First-principles data

α-cristobalite SiO<sub>2</sub>(101) terminated by 4.9 non-geminal single silanol groups per nm², reaction O-Ru(EtCp)* + N2H4 → O-Ru(NHNH2)* + EtCpH (co-reactant's ligand exchange; following O-H* + Ru(EtCp)(dmpd) → O-Ru(EtCp)* + Hdmpd; the grafted Ru is bonded to one O and one OH of the surface; dmpd = 2,4-dimethylpentadienyl), 1.63 nm² cell by ωB97M-V//r2SCAN+rVV10 (remark: r2SCAN+rVV10 missed its lab check on barriers; a spin crossing wasn't calculated; the reference surface relaxed to a lower form) → activation barrier relative to the adsorbed state 2.09 eV, relative energy of the transition state (zero = separated reactants) 0.73 eV, reverse barrier relative to an intermediate state 1.12 eV, overall barrier height, largest energy difference between any state and a later, higher one, counting desorption 3.89 eV